Computed values

compound, symmetry, case, theory, remark, result
titanium disilicide, No. 63, "boron incorporated on the silicon sublattice, Si (4c), 1NN: Si, 2.38 Å", PBEsol, not checked against measurements, ΔE_f relative to the most stable B site (Ti-rich limit set by E_f = 0 for a native defect) 0.00 eV; ΔE_f relative to the most stable B site (Si-rich limit set by E_f = 0 for a native defect) 0.00 eV; relative formation energy of B (most stable site = 0) at chemical potentials midway between the two limits 0.00 eV
tungsten, No. 229, off-center B_W, RPBE, not checked against measurements, relative formation energy of B (most stable site = 0) 0.59 eV
nickel monosilicide, No. 62, boron incorporated on the silicon sublattice, r²SCAN, not checked against measurements, ΔE_f relative to the most stable B site (Ni-rich limit set by E_f = 0 for a native defect) 0.00 eV; ΔE_f relative to the most stable B site (Si-rich limit set by E_f = 0 for a native defect) 1.25 eV; relative formation energy of B (most stable site = 0) at chemical potentials midway between the two limits 0.00 eV
tantalum disilicide, No. 180, off-center B_Ta, r²SCAN, not checked against measurements, ΔE_f relative to the most stable B site (Ta-rich limit set by E_f = 0 for a native defect) 5.68 eV; ΔE_f relative to the most stable B site (Si-rich limit set by E_f = 0 for a native defect) 0.27 eV; relative formation energy of B (most stable site = 0) at chemical potentials midway between the two limits 2.57 eV
cobalt disilicide, No. 225, boron incorporated on the silicon sublattice, PBEsol, not checked against measurements, ΔE_f relative to the most stable B site (Co-rich limit set by E_f = 0 for a native defect) 0.89 eV; ΔE_f relative to the most stable B site (Si-rich limit set by E_f = 0 for a native defect) 2.17 eV; relative formation energy of B (most stable site = 0) at chemical potentials midway between the two limits 1.53 eV
trimolybdenum silicide, No. 223, off-center B_Mo, RPBE, not checked against measurements, ΔE_f relative to the most stable B site (Mo-rich limit set by E_f = 0 for a native defect) 2.57 eV; ΔE_f relative to the most stable B site (Si-rich limit set by E_f = 0 for a native defect) 0.00 eV; relative formation energy of B (most stable site = 0) at chemical potentials midway between the two limits 0.83 eV
ruthenium aluminide, No. 221, boron incorporated on the aluminum sublattice, PBEsol, not checked against measurements, ΔE_f relative to the most stable B site (Ru-rich limit set by E_f = 0 for a native defect) 0.00 eV; ΔE_f relative to the most stable B site (Al-rich limit set by E_f = 0 for a native defect) 0.54 eV; relative formation energy of B (most stable site = 0) at chemical potentials midway between the two limits 0.00 eV
RhSi, Pnma, off-center B on Rh's site, PBEsol, not checked against measurements, ΔE_f relative to the most stable B site (Rh-rich limit set by E_f = 0 for a native defect) 5.13 eV; ΔE_f relative to the most stable B site (Si-rich limit set by E_f = 0 for a native defect) 0.42 eV; relative formation energy of B (most stable site = 0) at chemical potentials midway between the two limits 2.12 eV
Ta, Im-3m, B on Ta's site, RPBE, not checked against measurements, relative formation energy of B (most stable site = 0) 1.89 eV
TiSi, Pnma, interstitial B, PBEsol, not checked against measurements, ΔE_f relative to the most stable B site (Ti-rich limit set by E_f = 0 for a native defect) 2.91 eV; ΔE_f relative to the most stable B site (Si-rich limit set by E_f = 0 for a native defect) 0.24 eV; relative formation energy of B (most stable site = 0) at chemical potentials midway between the two limits 1.25 eV
ruthenium, No. 194, boron substitutional, PBEsol, not checked against measurements, relative formation energy of B (most stable site = 0) 0.94 eV
cobalt monosilicide, No. 198, boron interstitial, RPBE, not checked against measurements; may not be converged with the cell's size, ΔE_f relative to the most stable B site (Co-rich limit set by E_f = 0 for a native defect) 2.58 eV; ΔE_f relative to the most stable B site (Si-rich limit set by E_f = 0 for a native defect) 0.85 eV; relative formation energy of B (most stable site = 0) at chemical potentials midway between the two limits 1.72 eV